Calculated properties

[MACE-MPA-0 (machine-learned potential)] Sn2TiTe3Se3 [P1, triclinic] (remark: doubtful: it includes the strain energy of another functional's geometry): formation energy from the elements = -0.44 eV per atom
[r²SCAN+SOC] Ba3OsRu2Rh3P6 [F222, orthorhombic]: formation energy from the elements = -1.09 eV per atom
[DFT (PBEsol)] Ba2As5P [Cm]: formation energy from the elements = -0.63 eV per atom
[MS1] SrCa2In2As4 [C2/m, monoclinic] (remark: doubtful: it includes the strain energy of another functional's geometry): formation energy from the elements = -0.84 eV per atom
[SevenNet-0 (machine-learned potential)] Mn2PtNi9 [P-3m1, trigonal]: formation energy from the elements = -0.07 eV per atom
[DFT (PBEsol)] HfGeN2O [Cc, monoclinic]: formation energy from the elements = -1.26 eV per atom
[DFT (PBEsol)] MgTi2CuZn2CdSi2 [Amm2]: formation energy from the elements = -0.26 eV per atom
[GAM] Sc2Mn2Ga2C [C2/m] (remark: doubtful: it includes the strain energy of another functional's geometry): formation energy from the elements = -0.04 eV per atom
[HSE06 hybrid DFT] TlSbF6 [C2/m] (remark: doubtful: it includes the strain energy of another functional's geometry): formation energy from the elements = -2.36 eV per atom
[r2SCAN meta-GGA] thortveitite-type scandium pyrogermanate [C2/m, monoclinic]: formation energy from the elements = -2.77 eV per atom
[r²SCAN+rVV10] Nb2RuSi2 [P4/mbm, tetragonal]: formation energy from the elements = -0.67 eV per atom
[DFT (PBEsol)] Au6Sn2Bi3Sb [Amm2]: formation energy from the elements = -0.06 eV per atom
[MACE-MPA-0 (machine-learned potential)] Ba2BiAs5 [Cm, monoclinic]: formation energy from the elements = -0.60 eV per atom
[SevenNet-0+D3(BJ) (machine-learned potential)] Ti2TeSe6 [C2/m]: formation energy from the elements = -0.78 eV per atom
[SG4] Hf2TaAu [P4/mmm, tetragonal] (remark: doubtful: it includes the strain energy of another functional's geometry): formation energy from the elements = -0.25 eV per atom
[DFT-LDA] MgCdZnS3 [Cm] (remark: doubtful: it includes the strain energy of another functional's geometry): formation energy from the elements = -1.03 eV per atom
[DFT (PBEsol)] Ag2InSbSe4 [Aem2, orthorhombic]: formation energy from the elements = -0.19 eV per atom
[r²SCAN+D4] Sr3Ga3Si2SbO14 [P321, trigonal]: formation energy from the elements = -2.75 eV per atom
[r²SCAN+SOC] YPt5Al2 [I4/mmm, tetragonal] (remark: doubtful: it includes the strain energy of another functional's geometry): formation energy from the elements = -1.10 eV per atom
[PET-OMat-S (machine-learned potential)] Cu3Ru3NbIr [P3m1]: formation energy from the elements = 0.04 eV per atom
[rVV10] HfZrS3Se [C2/m]: formation energy from the elements = -1.60 eV per atom
[MACE-MPA-0 (machine-learned potential)] TaNb4Ti2C7 [R-3m, rhombohedral]: formation energy from the elements = -0.66 eV per atom
[SevenNet-l3i5 (machine-learned potential)] V2CoPd [P4/mmm, tetragonal]: formation energy from the elements = -0.19 eV per atom
[SOGGA11] Zr5Ta3Co2Ni2 [Cm] (remark: doubtful: it includes the strain energy of another functional's geometry): formation energy from the elements = -0.24 eV per atom